* chalcopyrite BeSiAs2: a calculation of effective masses (r2SCAN on HSE06's structure, without spin-orbit coupling) depth of the highest opposite-spin valence state below the valence band maximum 0.00 eV